PBEsol+SOC gives a (001)-oriented RuCs4O4 surface (I4/m) (5.9 Å slab) (remark: not the ground state) a maximum spin magnetic moment on a single atom of 1.261 Bohr magnetons and a maximum magnitude of the site-projected orbital moment of 0.006 Bohr magnetons.

r²SCAN+SOC predicts that Al substituting for Sn in La9ScSn2 (P4/mmm) (1 in 4) has a density of electronic states g(E) within roughly 0.4 eV on either side of the Fermi level of 1.262 states/eV per atom.

PET-OMat-S (machine-learned potential) predicts that FeCo2Ge (Fm-3m) has a volume per atom of 11.8 Å^3/atom.

HSE06 hybrid DFT gives a (010)-oriented Sn2PbTe3 surface (Immm) (15.9 Å slab) a calculated band gap of 0.79 eV.